First-principles data

According to r2SCAN meta-GGA, a neutral Pd-on-Y antisite (8-fold site) in Y3Ir2Pd (Cmmm) (24-atom cell) has a mean density of states in a window of roughly ±0.4 eV centred on E_F of 0.440 states/eV per atom.